Computed values

Y₂Pd₂Ga₃ (C2/m, monoclinic), neutral Pd-site vacancy (V_Pd), 28-atom cell, from the pure elements
functional: vdW-DF-C09
remark: doubtful: it includes the strain energy of another functional's geometry
energy of formation: 2.2 eV

ScPoBr (Pmmn, orthorhombic), atomically thin sheet, 1 layer
functional: HSE06+D3
computed minimum vertical band gap: 1.170 eV

CoNiCu₂ (P6̄m2, hexagonal), (112̄0)-oriented surface, 3.7 Å film
functional: HSE06
remark: doubtful: it includes the strain energy of another functional's geometry
E_surf: 1.5 J m-2

CoPt₂Al₄ (R3̄m, rhombohedral), neutral Pt-site vacancy (V_Pt), 28-atom cell, from the pure elements
functional: OFR2
remark: doubtful: it includes the strain energy of another functional's geometry
energy of formation: 3.5 eV

RaSrBr₄ (R3̄m, rhombohedral), neutral native Ra interstitial (Raᵢ), 24-atom cell
functional: MS0
M_tot per cell: 2 Bohr magnetons
maximum atom-resolved spin moment: 0.272 Bohr magnetons

ordered ZrIn₀.₅Al₀.₅ (I4/mmm, tetragonal)
functional: r²SCAN
average DOS within approximately ±0.2 eV of the Fermi level: 0.615 states/eV per atom
⟨v_F⟩: 4.816 10⁵ m/s

Sc₃TiNi₂Pd₂ (F222, orthorhombic)
functional: r²SCAN
V/N: 16 Å^3/atom

ordered FeSi₁.₂₅Ge₀.₇₅ (C2, monoclinic)
functional: HSE06
computed band-gap energy: 0.9 eV